Computed values

Compound; Space group; Case; Theory; Remark; Result; measured
beta-tin Si; I41/amd; -; GFN1-xTB (tight binding); -; "vL (polycrystal) 8.688 km s⁻¹; polycrystalline transverse sound velocity 4.921 km s⁻¹; θD from the mean sound velocity 635.9 K"; "Si (Fd-3m): longitudinal speed of sound = 9.101 km/s, Debye temperature = 625 K (approximate value); Si (cubic, Fd-3m): transverse speed of sound = 5.3 km/s"
tetragonal ordered Hf0.75Zr0.25O2; P-4m2; (110) biaxial strain, ε∥ = +1.6%, ε⊥ = 0; LDA; doubtful; mh* (harmonic average over directions) 1.579 m_e; -
tetragonal NbRuSr2O6; I4/m; (001) biaxial strain, ε = +1.5%; MACE-MPA-0 (machine-learned potential); -; "energy difference ΔE with respect to the unstrained lattice 3.929 meV atom⁻¹; ⟨σ∥⟩ (tension positive) 3.148 GPa"; -
GeSSe; Pc; -; r2SCAN0; -; calculated bandgap energy 3.66 eV; -
argutite (GeO2); -; -; rSCAN; doubtful: it includes the strain energy of another functional's geometry; E_form -1.84 eV atom⁻¹; formation enthalpy = -580 kJ/mol (tetragonal, 298 K)
Tl2ClI; -; sheet, +3% biaxial strain in its plane; PET-OMAD-S (machine-learned potential); -; frequency of the lowest Γ-point optical mode (negative values denote imaginary frequencies) -46.00 cm-1; -
InAlPSb; P-4m2; -3% uniaxial strain along [100]; SevenNet-l3i5 (machine-learned potential); without LO-TO splitting; maximum zone-center phonon frequency (no LO-TO splitting) 355 cm-1; -
rhombohedral Cs2TeCl3Br3; R3m; -; HSE03; -; calculated bandgap energy 2.84 eV; -